compound  symmetry  method  remark  calculated band gap [eV]  experimental value
Zn$_2$AlO$_2$N  Cmc2$_1$, No. 36  DD-RSH-CAM with spin-orbit coupling  -  4.13  -
Tl2CdTe2  P21/c  hybrid DFT (HSE06)  -  1.42  -
Ca$_2$In$_2$O$_5$  Ima2, No. 46  DD-r2SCANH with spin-orbit coupling  -  3.43  -
Ga$_{12}$Si$_{36}$C$_{36}$AsN$_{11}$  Cm, No. 8  hybrid DFT (HSE06)  -  3.30  -
Pb$_2$Te$_3$O$_8$  Cmcm, No. 63  hybrid DFT (HSE06)  -  4.09  -
Bi$_{15}$Mg$_{32}$AsO$_{72}$  P3, No. 143  hybrid DFT (HSE06)  -  2.84  -
AgAlTeSe  I212121  r2SCAN+rVV10  -  1.59  -
Ge$_2$TeSe  Pmc2$_1$, No. 26  hybrid DFT (HSE06)  -  1.12  -
Ca$_3$PbS$_4$  R$\bar{3}$m, No. 166  optB86b-vdW  -  2.14  -
As$_2$O$_2$Te  I4/mmm, No. 139  r2SCAN+rVV10  -  0.00  -
Dy1 K1 O2  R-3m, No. 166  GW (G0W0 from r2SCAN)  4f levels left out  6.37  -
SrIn2O4  Pnma  hybrid DFT (HSE06)  -  3.46  band gap = 3.6 eV (tunnel structure)
Ag$_{15}$AuSn$_8$Te$_{16}$Se$_8$  P1, No. 1  r2SCAN+rVV10  -  0.15  -
CaAg4MgS4  P-3m1  hybrid DFT (HSE06)  -  1.46  -
Tm$_2$MgSe$_4$  Fd$\bar{3}$m, No. 227  r2SCAN+rVV10  4f levels left out  1.84  -
CuAlTeS  Cc, No. 9  DD-r2SCANH with spin-orbit coupling  -  2.66  -